First-principles data

non-crystalline Si3N4 with 4.3 surface NH2 and 4.3 surface NH per square nanometer, reaction N-H* + Ru(EtCp)2 → N-Ru(EtCp)* + EtCpH (Ru(EtCp)2 = bis(ethylcyclopentadienyl)ruthenium), 10 Pa gas pressure, 1.16 nm² cell
functional: transition-state theory on r2SCAN+rVV10
remark: this method missed its lab check on sticking probabilities; a higher saddle may lie on the way; a lower path may exist; its edge-sharing tetrahedra may be unusually reactive; one patch of a glass that a learned potential made; the slab has a lower form
decadic logarithm of the reverse reaction rate constant, k in s⁻¹, at 250 °C: 9.3
log10 of the reactive sticking probability at 250 °C: -20.6

Mo (110), bare, reaction C4H9S* → C4H9* + S* at a full inhibitor layer of butanethiol (bound by BuSH → C4H9S* + ½ H2; 5.9 per nm²), lateral cell area: 1.54 nm²
functional: transition-state theory on rev-vdW-DF2//r2SCAN+rVV10
remark: r2SCAN+rVV10 missed its lab check on layers' densities and losses; a structure isn't fully relaxed; the products may lie far above their lowest places
decadic logarithm of the reverse reaction rate constant, k in s⁻¹, at 250 °C: 6.1

amorphous Al2O3 with 7.2 OH per 100 Å² of surface, reaction [C6H13S]* + MoCl5 → Cl* + [C6H13S]MoCl4 at a full inhibitor layer of hexanethiol (bound by HexSH + OH* → C6H13S* + H2O; 4.5 per nm²), less one molecule per cell,, 10 Pa gas pressure, 1.11 nm² cell
functional: transition-state theory on rev-vdW-DF2//r2SCAN+rVV10
remark: not checked against measurements; a higher saddle may lie on the way; from a constrained structure, not a true saddle; in the adsorbed product the ligand only bridges to the surface; one patch of a glass that a learned potential made; the products lie above the transition state; the slab has a lower form; the top may be a constrained point on the way into the layer; with estimated vibrations
decadic logarithm of the reverse reaction rate constant, k in s⁻¹, at 400 °C: 6.4

TiN(111) with a full monolayer of O at the next-layer N lattice sites and 1/3 ML H bonded to O, reaction O-H* + Hf(NMe2)4 → O-Hf(NMe2)3* + HNMe2 (Hf(NMe2)4 = tetrakis(dimethylamido)hafnium) at a full inhibitor layer of trimethoxy(propyl)silane (bound by Si(nPr)(OMe)3 + H* → SiC5H13O2* + CH4O; 1.8 per nm²), 10 Pa gas pressure, 1.62 nm² cell
functional: transition-state theory on optB88-vdW//r2SCAN+rVV10
remark: not checked against measurements; a surface atom is drawn up, over an unknown barrier; an unconfirmed saddle; with estimated vibrations
decadic logarithm of the reverse reaction rate constant, k in s⁻¹, at 250 °C: 7.8